Simulation summary

Calculations on an interstitial titanium atom (Ti_i) in 4H-SiC [P63mc] (net spin moment: 3 μB for charge +1, 2 μB for charge 0) with HSE (remark: the spin is unsure; such values missed their lab check) yield a luminescence band width at 0 K for capture of a hole by the defect with charge 0 of 0.35 eV.
Calculations on the band of the antisymmetric Ru-C stretch of CH bonded to two C and Ru (mixed with the skeletal bend at CH bonded to two C and Ru; one mode per cell) at the reacting site after the step O-H* + Ru(EtCp)(dmpd) → O-Ru(EtCp)* + Hdmpd (dmpd = 2,4-dimethylpentadienyl) on (101)-oriented alpha-cristobalite SiO2 with 4.9 Q3 Si-OH surface sites per nm² (lateral cell size 1.6 nm²) with r2SCAN+rVV10 (remark: the product may have lower forms) yield a mean length of the bonds involved in the stretch of 2.095 Å, a bond-parallel Cartesian force constant k∥ between the two bonded atoms of 9.5 eV/Å² and a portion of the band attributable to the stated motion of 51 %.
With rev-vdW-DF2, we obtain for CH2CCH2* dissociation to CH2CCH* + H* at the (0001) surface of ruthenium (remark: not checked against measurements) a reaction energy with each species adsorbed separately of -0.50 eV.
With PBEsol + defect scattering theory, we obtain for molybdenum on the aluminum site (MoAl) in AlNi [Pm-3m] (remark: not checked against measurements) a specific residual resistivity (dilute limit) of 17.7 μΩ cm per at.%.
Calculations on the germanium–iodine neutral-atom pair in isolation (lowest-energy state found, zero impact parameter, as a function of c.m. collision energy) with scalar-relativistic LDA (remark: not checked against measurements) yield a closest-approach distance at 1 eV of 1.881 Å, a closest-approach distance at 3 eV of 1.810 Å, a closest-approach distance at 10 eV of 1.651 Å, a closest-approach distance at 30 eV of 1.431 Å, a closest-approach distance at 100 eV of 1.145 Å and a closest-approach distance at 300 eV of 0.901 Å.
With r2SCAN+rVV10, we obtain for the removal of one surface atom as GeF(g) on initially clean Ge(100)-p(2×2) with buckled dimers after adsorption of 4.7 F atoms per nm² (lateral cell area of 1.28 nm²) (remark: not checked against measurements; an upper bound) a minimum removal energy over the sites sampled, any ligands coming from the surface of 4.36 eV.
With CCSD(T)//ωB97X-D3(BJ), we obtain for gaseous VBr (name: vanadium monobromide) (remark: not checked against measurements; not a one-electron transition, so may not be a spectrum's first strong band) a vertical ionisation energy (VIE) of 7.43 eV.
Calculations on an O atom (neighbours Ga at 1.85 Å (which has 5 O), Zn at 2.08 Å (4 O), In at 2.16 Å (6 O), In at 2.19 Å (6 O)) in InGaZnO4 quenched into the amorphous state at 3 K ps⁻¹ (no defects, quench #4, broadening = 1 eV, energy calibrated to expt. ZnO peak) with r2SCAN with half a core hole (remark: such values missed their lab check; a learned potential made the glass) yield a photon energy at which the O K-edge absorption cross section first reaches 0.25 Mb of 532.51 eV, a centre of gravity of the oxygen K-edge X-ray absorption spectrum over 528–548 eV of 538.97 eV, an oxygen K-edge absorption peak energy (1st of 3 peaks) of 535.4 eV, an O K-edge NEXAFS peak energy (2nd peak out of 3) of 540.0 eV and a hν at O K-edge XAS peak 3 of 3 of 543.4 eV.
With GGA-PBEsol, we obtain for polar orthorhombic (Pca21) ZrO2 with Y on 6.25% of the cation sites and Nb on 6.25% of the cation sites (stress-free, one quasi-random Zr28Y2Nb2O64 cell, uniform polarization reversal with oxygen crossing the cation planes, through Pbcm) (remark: not checked against measurements) an energy barrier for polarization reversal of 127.6 meV per formula unit, an energy offset of the reversed-polarization state from the starting state, without dopant migration of 0.5 meV per formula unit and a ferroelectric polarization Ps along c, half of the total reversal 2P_s of 66.5 μC cm⁻².
Calculations on the aqueous reaction Zn(OH)(H2O)2-OSn(OH)3 + HCl (Zn-O scission, cluster model of In, Ga, Zn or Sn oxide, e.g. IGZO, ITO) (with 3 extra waters treated explicitly, 1 mol L⁻¹ preassembled etchant, metal first coordinates the incoming group) with ωB97M-V/C-PCM//B3LYP-D4 (remark: this method missed its lab check; the metal has fewer neighbors than in many solids, so may react far more easily than its film; the metal may hold too few waters; ωB97M-V's barriers on metals are below measured ones; forms with a further bridge, which can be much lower, were left out) yield a Gibbs energy of activation at 25 °C taken as the largest increase from the reactants or any preceding minimum of 23.5 kJ mol⁻¹ and a log10 of the pseudo-first-order Eyring rate constant per bond in s⁻¹ at 25 °C and 1 mol/L preassociated etchant of 8.7.
With r2SCAN+rVV10, we obtain for a B atom (bonded to 3 C, and to O of the surface) of intact adsorbed BMe3 on amorphous Al2O3 with 7.2 OH per nm² (coverage 0.90 per nm²) (remark: one small patch, and a learned potential made the glass; the surface is metastable, as it has a lower form) a B-C bond length (min) of 1.61 Å, a longest B-C bond distance of 1.63 Å, an adsorbate–substrate bond distance d(B–O) of 1.64 Å and a height h above the top non-H atom of the adsorbate-free slab of 0.7 Å.
Calculations on a free-standing 0.44 nm diameter [001] nanowire of MoSi2 [I4/mmm] (9 atoms per repeat, as Mo3Si6) with r²SCAN (remark: this method missed its lab check on elements' work functions; partly reconstructed from the ideal cut; magnetic here, unlike the bulk, perhaps spuriously) yield a workfunction ϕ of 4.22 eV.